1. Sr2CaP2O8 (R-3m), As substituting for P, 1 in 8: PBEsol calculated widest band gap in the vicinity of the Fermi level 5.195 eV, calculated E_gap (HOMO-LUMO) 5.195 eV